Simulation summary

| crystal | symmetry | theory | result |
|---|---|---|---|
| NaSmCoWO6 | P21, no. 4 | r2SCAN+U | incompressibility 143 GPa |
| (321)-oriented A15 Cr3Ir surface | - | DFT (r2SCAN) | electron work function 4.13 eV |
| LaAl5 | Cmcm, no. 63 | DFT (r2SCAN) | density ρ 3.71 g cm⁻³; E_hull (compound itself excluded from the hull) 41 meV atom⁻¹; cohesive energy (E_coh) 3.93 eV per atom; DOS at EF 0.43 per eV per atom |
| Pb3Ti2O7 | I4/mmm, no. 139 | r2SCAN, over all directions | me* 0.75 mₑ |